phonons alone in r2SCAN, at 300 K gives Sc6GeSe5 (space group C2/m) an electron λ_mfp (300 K, r2SCAN) of 5.5 nm. r2SCAN+U gives β-AlCuO2 a formation enthalpy of -2.23 eV/atom. r²SCAN gives SrCl2O6 (space group P21) a volume per atom of 16.0 A^3/atom. r2SCAN+U predicts that NiKO2 (space group P-3m1) (remark: the magnetic order is undecided) has a maximum on-site magnetic moment of 0.82 μ_B, a net magnetization of 0.18 T and an energy gain of the FM state over the most stable alternative spin configuration of -0.5 meV per magnetic atom. r²SCAN predicts that GdAsO (space group Imm2) has a calculated density of 7.20 g/cc, an E_compound − E_competing phases of -21 meV per atom, an E_coh of 5.72 eV/atom and a density of states at the Fermi level of 0.11 per eV per atom. an optimally tuned hybrid (PBE-based, with a spin-orbit correction) predicts that Ba3TeO6 (space group P21/c) has a calculated direct–fundamental bandgap difference (optimally tuned hybrid functional) of 0.00 eV. r²SCAN predicts that In2ZnCo (space group P42/mnm) has a formation enthalpy of -0.04 eV/atom. HSE06 gives Ti2GdRbO6 (space group Cmc21) a calculated smallest direct gap of 4.51 eV, a calculated electronic band gap Eg with SOC included of 4.51 eV, a calculated density of 5.62 g/cc and an E_compound − E_competing phases of 81 meV per atom. strained cells' levels (r2SCAN, without spin-orbit coupling) predicts that Cu3ThLaBaSb4 (space group P1) has a hole deformation potential of 1.1 eV. DD-RSH-CAM with spin-orbit coupling predicts that Sn3Ga8Te17 (space group P4) has a calculated DD-RSH-CAM Eg(min. direct) − Eg(fundamental) of 0.00 eV. the Bethe-Salpeter equation for an X-ray absorption spectrum (on r2SCAN's bands) gives Cs(OF2)(PF6) (space group P21/m) (element: O) a σ_abs at the first O K-edge XAS peak (BSE) of 10.48 Mb. PBE0 predicts that ZrLaSbO6 (space group P312) has a calculated VBM–CBM gap of 5.90 eV.